First-principles data

r2SCAN+rVV10 run on short-circuited metal-ferroelectric-metal capacitor of P4mm BaTiO3(001) with RuO2-terminated SrRuO3(001) as the metal, 13 cation planes thick, ending in BaO, cubic perovskite SrRuO3 strained to fit the film, abrupt single-domain model, planes counted from the interface that the polarization points away from (remark: not checked against measurements) finished: density of states at the Fermi level in cation plane 1 = 0.024 per eV per cation, density of states at the Fermi level in cation plane 2 = 0.030 per eV per cation, density of states at the Fermi level in cation plane 3 = 0.00094 per eV per cation, density of states at the Fermi level in cation plane 4 = 0.0015 per eV per cation, density of states at the Fermi level in cation plane 5 = 2.3e-05 per eV per cation, density of states at the Fermi level in cation plane 6 = 5.3e-05 per eV per cation
r2SCAN+rVV10 run on V(001)/P4mm-PbTiO3(001)/V(001) junction in short circuit, 17 cation planes thick, ending in TiO2, bcc V strained to fit the film, abrupt single-domain model, planes counted from the interface that the polarization points away from (remark: not checked against measurements; the electrode is strained by up to 7.9%) finished: density of states at the Fermi level in cation plane 1 = 0.39 per eV per cation, density of states at the Fermi level in cation plane 2 = 0.0064 per eV per cation, density of states at the Fermi level in cation plane 3 = 0.20 per eV per cation, density of states at the Fermi level in cation plane 4 = 0.0019 per eV per cation, density of states at the Fermi level in cation plane 5 = 0.15 per eV per cation, density of states at the Fermi level in cation plane 6 = 0.0019 per eV per cation
r2SCAN+rVV10 run on short-circuited Mo(110)/Hf0.5Zr0.5O2(001)/Mo(110) capacitor with a polar Pca2_1 film, 8 cation planes thick, ordered alloy, bcc Mo strained to fit the film, abrupt single-domain model, polarization counted from cubic fluorite, polarized from bottom to top, with one O vacancy in the outermost layer at the top interface, one per 79 Å², neutral cell, planes counted from the interface that the polarization points away from (remark: not checked against measurements) finished: density of states at the Fermi level in cation plane 1 = 0.090 per eV per cation, density of states at the Fermi level in cation plane 2 = 0.0053 per eV per cation, density of states at the Fermi level in cation plane 3 = 0.00029 per eV per cation, density of states at the Fermi level in cation plane 4 = 2.4e-05 per eV per cation, density of states at the Fermi level in cation plane 5 = 5.8e-05 per eV per cation, density of states at the Fermi level in cation plane 6 = 0.00070 per eV per cation
r2SCAN+rVV10 run on shorted MIM capacitor with a wurtzite AlN(0001) dielectric and Pt(111) electrodes, monodomain ferroelectric 16 cation layers thick, fcc Pt strained to be commensurate with it, sharp interfaces, layers indexed from the interface where P points into the film (remark: not checked against measurements; an electrode reconstructed) finished: density of states at the Fermi level in cation plane 1 = 0.0066 per eV per cation, density of states at the Fermi level in cation plane 2 = 0.0013 per eV per cation, density of states at the Fermi level in cation plane 3 = 0.00014 per eV per cation, density of states at the Fermi level in cation plane 4 = 1.4e-05 per eV per cation, density of states at the Fermi level in cation plane 5 = 1.8e-06 per eV per cation, density of states at the Fermi level in cation plane 6 = 2.1e-07 per eV per cation
r2SCAN+rVV10 run on capacitor stack at 0 V (film: wurtzite Ga0.67Sc0.33N (0001), both electrodes: N-terminated MoN (0001)), 8 cation planes thick, ordered alloy with zigzag chains of the rarer cation, NiAs-type MoN strained to fit the film, abrupt single-domain model, planes counted from the interface that the polarization points away from (remark: not checked against measurements; an electrode reconstructed) finished: density of states at the Fermi level in cation plane 1 = 0.020 per eV per cation, density of states at the Fermi level in cation plane 2 = 0.0097 per eV per cation, density of states at the Fermi level in cation plane 3 = 0.0026 per eV per cation, density of states at the Fermi level in cation plane 4 = 0.0010 per eV per cation, density of states at the Fermi level in cation plane 5 = 0.00086 per eV per cation, density of states at the Fermi level in cation plane 6 = 0.0015 per eV per cation
r2SCAN+rVV10 run on a shorted capacitor of polar (Pca21) HfO2 (001) between Mo(110) electrodes, 4 cation planes thick, bcc Mo strained to fit the film, abrupt single-domain model, polarization counted from cubic fluorite, planes counted from the interface that the polarization points away from (remark: not checked against measurements) finished: density of states at the Fermi level in cation plane 1 = 0.094 per eV per cation, density of states at the Fermi level in cation plane 2 = 0.0062 per eV per cation, density of states at the Fermi level in cation plane 3 = 0.0083 per eV per cation, density of states at the Fermi level in cation plane 4 = 0.20 per eV per cation
r2SCAN+rVV10 run on Pca2_1 Hf0.5Zr0.5O2(001) ferroelectric capacitor with Co-terminated CoSi2(001) electrodes under short-circuit boundary conditions, 8 cation planes thick, ordered alloy, fluorite-type CoSi2 strained to fit the film, abrupt single-domain model, polarization counted from cubic fluorite, polarized from bottom to top, with one O vacancy in the outermost layer at the bottom interface, one per 53 Å², neutral cell, planes counted from the interface that the polarization points away from (remark: not checked against measurements; the electrode is strained by up to 5.1%) finished: density of states at the Fermi level in cation plane 1 = 0.059 per eV per cation, density of states at the Fermi level in cation plane 2 = 0.0038 per eV per cation, density of states at the Fermi level in cation plane 3 = 0.00038 per eV per cation, density of states at the Fermi level in cation plane 4 = 2.8e-05 per eV per cation, density of states at the Fermi level in cation plane 5 = 3.4e-05 per eV per cation, density of states at the Fermi level in cation plane 6 = 0.00047 per eV per cation
r2SCAN+rVV10 run on a shorted capacitor of wurtzite Al0.67Sc0.33N (0001) between Pt(111) electrodes, 8 cation planes thick, ordered alloy with zigzag chains of the rarer cation, fcc Pt strained to fit the film, abrupt single-domain model, with Al in place of all the outermost cations at its top interface, polarized toward the top interface, planes counted from the interface that the polarization points away from (remark: not checked against measurements) finished: density of states at the Fermi level in cation plane 1 = 0.021 per eV per cation, density of states at the Fermi level in cation plane 2 = 0.0027 per eV per cation, density of states at the Fermi level in cation plane 3 = 0.00034 per eV per cation, density of states at the Fermi level in cation plane 4 = 9.7e-05 per eV per cation, density of states at the Fermi level in cation plane 5 = 0.00039 per eV per cation, density of states at the Fermi level in cation plane 6 = 0.00063 per eV per cation
r2SCAN+rVV10 run on Pt(001)/P4mm-PbTiO3(001)/Pt(001) junction in short circuit, 17 cation planes thick, ending in PbO, fcc Pt strained to fit the film, abrupt single-domain model, with La in place of all the outermost cations at its top interface, polarized toward the top interface, planes counted from the interface that the polarization points away from (remark: not checked against measurements) finished: density of states at the Fermi level in cation plane 1 = 0.13 per eV per cation, density of states at the Fermi level in cation plane 2 = 0.049 per eV per cation, density of states at the Fermi level in cation plane 3 = 0.0057 per eV per cation, density of states at the Fermi level in cation plane 4 = 0.0037 per eV per cation, density of states at the Fermi level in cation plane 5 = 0.00014 per eV per cation, density of states at the Fermi level in cation plane 6 = 0.00024 per eV per cation
r2SCAN+rVV10 run on short-circuited TiN(111)/Hf0.5Zr0.5O2(001)/TiN(111) capacitor with a polar Pca2_1 film and Ti-terminated electrodes, 8 cation planes thick, ordered alloy, rock-salt TiN strained to fit the film, abrupt single-domain model, polarization counted from cubic fluorite, polarized from bottom to top, with one O vacancy between cation planes 7 and 8 from the bottom, on a site that is fourfold in the bulk, one per 79 Å², neutral cell, planes counted from the interface that the polarization points away from (remark: not checked against measurements; the film became distorted at an interface) finished: density of states at the Fermi level in cation plane 1 = 0.23 per eV per cation, density of states at the Fermi level in cation plane 2 = 0.013 per eV per cation, density of states at the Fermi level in cation plane 3 = 0.0018 per eV per cation, density of states at the Fermi level in cation plane 4 = 0.00040 per eV per cation, density of states at the Fermi level in cation plane 5 = 0.0018 per eV per cation, density of states at the Fermi level in cation plane 6 = 0.025 per eV per cation
r2SCAN+rVV10 run on short-circuited capacitor of tetragonal P4mm PbTiO3(001) with Rh-terminated RhAl(001) electrodes, 17 cation planes with PbO outermost, RhAl (structure type CsCl) strained to the film's in-plane cell, sharp-interface monodomain model, planes indexed across the film from the tail to the head of P (remark: not checked against measurements; the electrode is strained by up to 7.8%) finished: density of states at the Fermi level in cation plane 1 = 0.15 per eV per cation, density of states at the Fermi level in cation plane 2 = 0.050 per eV per cation, density of states at the Fermi level in cation plane 3 = 0.0062 per eV per cation, density of states at the Fermi level in cation plane 4 = 0.0021 per eV per cation, density of states at the Fermi level in cation plane 5 = 0.00019 per eV per cation, density of states at the Fermi level in cation plane 6 = 8.7e-05 per eV per cation
r2SCAN+rVV10 run on shorted MIM capacitor with a wurtzite Al0.75Y0.25N(0001) dielectric and Cu(111) electrodes, fcc copper constrained to the film's in-plane cell, ordered alloy 8 cationic layers thick with minority cations along zigzag chains, one domain, sharp interfaces, polarization directed away from the electrode next to the first layer (remark: not checked against measurements) finished: density of states at the Fermi level in cation plane 1 = 0.022 per eV per cation, density of states at the Fermi level in cation plane 2 = 0.0048 per eV per cation, density of states at the Fermi level in cation plane 3 = 0.00035 per eV per cation, density of states at the Fermi level in cation plane 4 = 0.00010 per eV per cation, density of states at the Fermi level in cation plane 5 = 0.00027 per eV per cation, density of states at the Fermi level in cation plane 6 = 0.0011 per eV per cation
r2SCAN+rVV10 run on FE Hf0.5Zr0.5O2(111) (Pca2_1) between (111)-oriented rhodium plates with no voltage across them, 6 cation planes thick, ordered alloy, fcc Rh strained to fit the film, abrupt single-domain model, polarization counted from cubic fluorite, polarized from bottom to top, with one O vacancy just under cation plane 2 from the bottom (by its place in the cubic fluorite), on a site that is threefold in the bulk, one per 45 Å², neutral cell, planes counted from the interface that the polarization points away from (remark: not checked against measurements; the defect is spread over several sites) finished: density of states at the Fermi level in cation plane 1 = 0.082 per eV per cation, density of states at the Fermi level in cation plane 2 = 0.0038 per eV per cation, density of states at the Fermi level in cation plane 3 = 0.00015 per eV per cation, density of states at the Fermi level in cation plane 4 = 0.00023 per eV per cation, density of states at the Fermi level in cation plane 5 = 0.0045 per eV per cation, density of states at the Fermi level in cation plane 6 = 0.081 per eV per cation
r2SCAN+rVV10 run on short-circuited W(110)/Hf0.5Zr0.5O2(001)/W(110) capacitor with a polar Pca2_1 film, 8 cation planes thick, ordered alloy, at +1% biaxial strain, bcc W strained to fit the film, abrupt single-domain model, polarization counted from cubic fluorite, planes counted from the interface that the polarization points away from (remark: not checked against measurements) finished: density of states at the Fermi level in cation plane 1 = 0.11 per eV per cation, density of states at the Fermi level in cation plane 2 = 0.0059 per eV per cation, density of states at the Fermi level in cation plane 3 = 0.00030 per eV per cation, density of states at the Fermi level in cation plane 4 = 2.6e-05 per eV per cation, density of states at the Fermi level in cation plane 5 = 6.2e-05 per eV per cation, density of states at the Fermi level in cation plane 6 = 0.00069 per eV per cation
r2SCAN+rVV10 run on shorted MIM capacitor with a wurtzite Al0.67Sc0.33N(0001) dielectric and Al(111) electrodes, 8 cation planes thick, ordered alloy with zigzag chains of the rarer cation, fcc Al strained to fit the film, abrupt single-domain model, with 2/3 N added for each outermost cation at its top interface, polarized toward the top interface, planes counted from the interface that the polarization points away from (remark: not checked against measurements; an electrode reconstructed) finished: density of states at the Fermi level in cation plane 1 = 0.024 per eV per cation, density of states at the Fermi level in cation plane 2 = 0.0026 per eV per cation, density of states at the Fermi level in cation plane 3 = 0.00049 per eV per cation, density of states at the Fermi level in cation plane 4 = 0.00011 per eV per cation, density of states at the Fermi level in cation plane 5 = 3.4e-05 per eV per cation, density of states at the Fermi level in cation plane 6 = 0.00038 per eV per cation
r2SCAN+rVV10 run on hexagonal wurtzite ZnO(0001) slab between the Ta-terminated (111) surfaces of two TaN electrodes shorted together, 8 cation planes thick, rock-salt TaN strained to fit the film, single domain, planes counted from the interface that the polarization points away from (remark: not checked against measurements; an interface reacted) finished: density of states at the Fermi level in cation plane 1 = 0.26 per eV per cation, density of states at the Fermi level in cation plane 2 = 0.017 per eV per cation, density of states at the Fermi level in cation plane 3 = 0.0014 per eV per cation, density of states at the Fermi level in cation plane 4 = 0.00011 per eV per cation, density of states at the Fermi level in cation plane 5 = 0.00041 per eV per cation, density of states at the Fermi level in cation plane 6 = 0.0064 per eV per cation
r2SCAN+rVV10 run on capacitor stack at 0 V (film: wurtzite GaN (0001), both electrodes: Ti-terminated TiB2 (0001)), 8 cation monolayers, AlB2-structured TiB2 epitaxially strained to the film, atomically sharp interfaces, single domain, layers counted from the interface P points away from (remark: not checked against measurements; the electrode is strained by up to 5.2%) finished: density of states at the Fermi level in cation plane 1 = 0.037 per eV per cation, density of states at the Fermi level in cation plane 2 = 0.0029 per eV per cation, density of states at the Fermi level in cation plane 3 = 0.00046 per eV per cation, density of states at the Fermi level in cation plane 4 = 7.5e-05 per eV per cation, density of states at the Fermi level in cation plane 5 = 0.00012 per eV per cation, density of states at the Fermi level in cation plane 6 = 0.00080 per eV per cation
r2SCAN+rVV10 run on MFM capacitor of tetragonal (P4mm) KNbO3 (001) with its TiC(001) top and bottom electrodes shorted, 17 cation planes thick, ending in KO, rock-salt TiC strained to fit the film, abrupt single-domain model, planes counted from the interface that the polarization points away from (remark: not checked against measurements; the electrode is strained by up to 8.1%) finished: density of states at the Fermi level in cation plane 1 = 0.0013 per eV per cation, density of states at the Fermi level in cation plane 2 = 0.0014 per eV per cation, density of states at the Fermi level in cation plane 3 = 3.8e-05 per eV per cation, density of states at the Fermi level in cation plane 4 = 0.0024 per eV per cation, density of states at the Fermi level in cation plane 5 = 8.5e-05 per eV per cation, density of states at the Fermi level in cation plane 6 = 0.010 per eV per cation
r2SCAN+rVV10 run on short-circuited W(110)/ZrO2(100)/W(110) capacitor with a tetragonal (P42/nmc) film, 8 cation planes thick, clamped to the polar phase's lattice, pseudocubic indices, fourfold axis in the plane along the polar phase's long axis, bcc W strained to fit the film, abrupt single-domain model, planes counted from an interface, mean of both sides (remark: not checked against measurements) finished: density of states at the Fermi level in cation plane 1 = 0.18 per eV per cation, density of states at the Fermi level in cation plane 2 = 0.01145 per eV per cation, density of states at the Fermi level in cation plane 3 = 0.00084 per eV per cation, density of states at the Fermi level in cation plane 4 = 8.6e-05 per eV per cation
r2SCAN+rVV10 run on Pd(001)/P4mm-PbTiO3(001)/Pd(001) junction in short circuit, 17 cation planes thick, ending in TiO2, fcc Pd strained to fit the film, abrupt single-domain model, planes counted from the interface that the polarization points away from (remark: not checked against measurements) finished: density of states at the Fermi level in cation plane 1 = 0.066 per eV per cation, density of states at the Fermi level in cation plane 2 = 0.0049 per eV per cation, density of states at the Fermi level in cation plane 3 = 0.0023 per eV per cation, density of states at the Fermi level in cation plane 4 = 0.00019 per eV per cation, density of states at the Fermi level in cation plane 5 = 7.5e-05 per eV per cation, density of states at the Fermi level in cation plane 6 = 9.6e-06 per eV per cation
r2SCAN+rVV10 run on short-circuited V(110)/HfO2(001)/V(110) capacitor with a polar Pca2_1 film, 8 cation planes thick, bcc V strained to fit the film, abrupt single-domain model, polarization counted from cubic fluorite, planes counted from the interface that the polarization points away from (remark: not checked against measurements) finished: density of states at the Fermi level in cation plane 1 = 0.14 per eV per cation, density of states at the Fermi level in cation plane 2 = 0.0088 per eV per cation, density of states at the Fermi level in cation plane 3 = 0.00059 per eV per cation, density of states at the Fermi level in cation plane 4 = 6.7e-05 per eV per cation, density of states at the Fermi level in cation plane 5 = 0.00021 per eV per cation, density of states at the Fermi level in cation plane 6 = 0.0023 per eV per cation
r2SCAN+rVV10 run on w-Al0.67Sc0.33N(0001) capacitor with SrO-terminated SrRuO3(001) electrodes under short-circuit boundary conditions, 8 cation planes thick, ordered alloy with zigzag chains of the rarer cation, cubic perovskite SrRuO3 strained to fit the film, abrupt single-domain model, polarity named as it started, planes counted from the interface that the polarization points away from (remark: not checked against measurements; the electrode is strained by up to 6.2%; the film didn't stay uniform, so its phase and any polarization are only the starting ones; an electrode reconstructed) finished: density of states at the Fermi level in cation plane 1 = 0.022 per eV per cation, density of states at the Fermi level in cation plane 2 = 0.010 per eV per cation, density of states at the Fermi level in cation plane 3 = 0.0037 per eV per cation, density of states at the Fermi level in cation plane 4 = 0.00087 per eV per cation, density of states at the Fermi level in cation plane 5 = 0.00034 per eV per cation, density of states at the Fermi level in cation plane 6 = 0.00017 per eV per cation
r2SCAN+rVV10 run on short-circuited Ru(0001)/Hf0.5Zr0.5O2(111)/Ru(0001) capacitor with a polar Pca2_1 film, 6 cation planes thick, ordered alloy, hcp Ru strained to fit the film, abrupt single-domain model, polarization counted from cubic fluorite, with 1 O added for each outermost cation at its top interface, polarized away from the top interface, planes counted from the interface that the polarization points away from (remark: not checked against measurements) finished: density of states at the Fermi level in cation plane 1 = 0.0065 per eV per cation, density of states at the Fermi level in cation plane 2 = 0.00034 per eV per cation, density of states at the Fermi level in cation plane 3 = 2.7e-05 per eV per cation, density of states at the Fermi level in cation plane 4 = 0.00026 per eV per cation, density of states at the Fermi level in cation plane 5 = 0.0049 per eV per cation, density of states at the Fermi level in cation plane 6 = 0.10 per eV per cation
r2SCAN+rVV10 run on short-circuited capacitor of tetragonal P4mm BaTiO3(001) with Rh-terminated RhAl(001) electrodes, 16 cation planes thick, ending in TiO2 below and BaO above, CsCl-type RhAl strained to fit the film, abrupt single-domain model, polarized toward the top interface, planes counted from the interface that the polarization points away from (remark: not checked against measurements; the electrode is strained by up to 5.7%) finished: density of states at the Fermi level in cation plane 1 = 0.16 per eV per cation, density of states at the Fermi level in cation plane 2 = 0.0061 per eV per cation, density of states at the Fermi level in cation plane 3 = 0.0095 per eV per cation, density of states at the Fermi level in cation plane 4 = 0.00016 per eV per cation, density of states at the Fermi level in cation plane 5 = 0.00052 per eV per cation, density of states at the Fermi level in cation plane 6 = 6.9e-06 per eV per cation
r2SCAN+rVV10 run on capacitor stack at 0 V (film: wurtzite Al0.67Sc0.33N (0001), both electrodes: B-terminated ZrB2 (0001)), 8 cation planes thick, ordered alloy with zigzag chains of the rarer cation, AlB2-type ZrB2 strained to fit the film, abrupt single-domain model, planes counted from the interface that the polarization points away from (remark: not checked against measurements) finished: density of states at the Fermi level in cation plane 1 = 0.0099 per eV per cation, density of states at the Fermi level in cation plane 2 = 0.00039 per eV per cation, density of states at the Fermi level in cation plane 3 = 3.8e-05 per eV per cation, density of states at the Fermi level in cation plane 4 = 1.4e-05 per eV per cation, density of states at the Fermi level in cation plane 5 = 6.9e-05 per eV per cation, density of states at the Fermi level in cation plane 6 = 0.00043 per eV per cation
r2SCAN+rVV10 run on Pca2_1 HfO2(001) ferroelectric capacitor with Si-terminated NiSi2(001) electrodes under short-circuit boundary conditions, 8 cation planes thick, fluorite-type NiSi2 strained to fit the film, abrupt single-domain model, polarization counted from cubic fluorite, planes counted from the interface that the polarization points away from (remark: not checked against measurements; the electrode is strained by up to 6.7%; an electrode reconstructed) finished: density of states at the Fermi level in cation plane 1 = 0.062 per eV per cation, density of states at the Fermi level in cation plane 2 = 0.0032 per eV per cation, density of states at the Fermi level in cation plane 3 = 0.00021 per eV per cation, density of states at the Fermi level in cation plane 4 = 2.4e-05 per eV per cation, density of states at the Fermi level in cation plane 5 = 7e-05 per eV per cation, density of states at the Fermi level in cation plane 6 = 0.00092 per eV per cation
r2SCAN+rVV10 run on short-circuited Ir(111)/ZrO2(001)/Ir(111) capacitor with a polar Pca2_1 film, 8 cation planes thick, fcc Ir strained to fit the film, abrupt single-domain model, polarization counted from cubic fluorite, planes counted from the interface that the polarization points away from (remark: not checked against measurements; the electrode is strained by up to 6.2%) finished: density of states at the Fermi level in cation plane 1 = 0.045 per eV per cation, density of states at the Fermi level in cation plane 2 = 0.0021 per eV per cation, density of states at the Fermi level in cation plane 3 = 0.00016 per eV per cation, density of states at the Fermi level in cation plane 4 = 1.1e-05 per eV per cation, density of states at the Fermi level in cation plane 5 = 2.6e-05 per eV per cation, density of states at the Fermi level in cation plane 6 = 0.00035 per eV per cation
r2SCAN+rVV10 run on a shorted capacitor of tetragonal (P4mm) KNbO3 (001) between Co-ended CoAl(001) electrodes, 17 cation planes thick, ending in KO, CsCl-type CoAl strained to fit the film, abrupt single-domain model, planes counted from the interface that the polarization points away from (remark: not checked against measurements) finished: density of states at the Fermi level in cation plane 1 = 0.044 per eV per cation, density of states at the Fermi level in cation plane 2 = 0.022 per eV per cation, density of states at the Fermi level in cation plane 3 = 0.00094 per eV per cation, density of states at the Fermi level in cation plane 4 = 0.0011 per eV per cation, density of states at the Fermi level in cation plane 5 = 2e-05 per eV per cation, density of states at the Fermi level in cation plane 6 = 0.00012 per eV per cation
r2SCAN+rVV10 run on a shorted capacitor of polar (Pca21) HfO2 (001) between NiO2-ended LaNiO3(001) electrodes, 8 cation planes thick, cubic perovskite LaNiO3 strained to fit the film, abrupt single-domain model, polarization counted from cubic fluorite, planes counted from the interface that the polarization points away from (remark: not checked against measurements; the electrode is strained by up to 6.6%; an electrode reconstructed) finished: density of states at the Fermi level in cation plane 1 = 0.020 per eV per cation, density of states at the Fermi level in cation plane 2 = 0.0094 per eV per cation, density of states at the Fermi level in cation plane 3 = 0.0056 per eV per cation, density of states at the Fermi level in cation plane 4 = 0.0016 per eV per cation, density of states at the Fermi level in cation plane 5 = 0.00072 per eV per cation, density of states at the Fermi level in cation plane 6 = 0.00063 per eV per cation
r2SCAN+rVV10 run on short-circuited WN(0001)/Hf0.5Zr0.5O2(111)/WN(0001) capacitor with a polar Pca2_1 film and N-terminated electrodes, 6 cation planes thick, ordered alloy, NiAs-type WN strained to fit the film, abrupt single-domain model, polarization counted from cubic fluorite, planes counted from the interface that the polarization points away from (remark: not checked against measurements; an electrode reconstructed) finished: density of states at the Fermi level in cation plane 1 = 0.0064 per eV per cation, density of states at the Fermi level in cation plane 2 = 0.00037 per eV per cation, density of states at the Fermi level in cation plane 3 = 1.9e-05 per eV per cation, density of states at the Fermi level in cation plane 4 = 9.3e-06 per eV per cation, density of states at the Fermi level in cation plane 5 = 0.00016 per eV per cation, density of states at the Fermi level in cation plane 6 = 0.0037 per eV per cation
r2SCAN+rVV10 run on capacitor stack at 0 V (film: wurtzite GaN (0001), both electrodes: W-terminated WN (0001)), 8 cation planes thick, NiAs-type WN strained to fit the film, single domain, planes counted from the interface that the polarization points away from (remark: not checked against measurements; an interface reacted) finished: density of states at the Fermi level in cation plane 1 = 0.033 per eV per cation, density of states at the Fermi level in cation plane 2 = 0.0041 per eV per cation, density of states at the Fermi level in cation plane 3 = 0.00084 per eV per cation, density of states at the Fermi level in cation plane 4 = 0.00023 per eV per cation, density of states at the Fermi level in cation plane 5 = 0.00049 per eV per cation, density of states at the Fermi level in cation plane 6 = 0.0027 per eV per cation
r2SCAN+rVV10 run on short-circuited metal-ferroelectric-metal capacitor with (001)-oriented Pca21 Hf0.5Zr0.5O2 and RuAl(110) electrodes, 8 cation planes thick, ordered alloy, CsCl-type RuAl strained to fit the film, abrupt single-domain model, polarization counted from cubic fluorite, polarized from bottom to top, with one O vacancy in the outermost layer at the bottom interface, one per 79 Å², neutral cell, planes counted from the interface that the polarization points away from (remark: not checked against measurements) finished: density of states at the Fermi level in cation plane 1 = 0.070 per eV per cation, density of states at the Fermi level in cation plane 2 = 0.0035 per eV per cation, density of states at the Fermi level in cation plane 3 = 0.00026 per eV per cation, density of states at the Fermi level in cation plane 4 = 1.9e-05 per eV per cation, density of states at the Fermi level in cation plane 5 = 3.6e-05 per eV per cation, density of states at the Fermi level in cation plane 6 = 0.00042 per eV per cation